Within HSE06 hybrid DFT, the (10-10) surface of Sc4PdCu2Ga [R-3m] (4.0 Å thin film) is found to have an electron work function of 3.25 eV.

Within DFT (PBEsol), the (001) surface of YNiAu [P21/c] (6.8 Å film) is found to have an electron work function of 3.91 eV.

Within DFT-LDA, the (010) surface of LiO3 [Imm2] (12.4 Å thin film) is found to have an electron work function of 6.64 eV.

Within HSE06 hybrid DFT, the (100) surface of YFe4Si2 [P4_2/mnm] (10.5 Å thin film) (remark: doubtful) is found to have an electron work function of 4.52 eV.

The (010) surface of Ta3MoAs3P [Cm] (6.7 Å thin film) was studied in DFT (PBEsol), where its electron work function equals 4.82 eV.

The (100) surface of PtAg2 [P2/m] (6.9 Å thin film) was studied in DFT (PBEsol), where its electron work function equals 4.94 eV.

The (110) surface of Rh2CuAl [Fm-3m] (8.3 Å thin film) was studied in r2SCAN meta-GGA, where its electron work function equals 4.91 eV.

Within DFT-LDA, the (10-11) surface of Zr2C [R-3m] (11.3 Å film) is found to have an electron work function of 3.41 eV.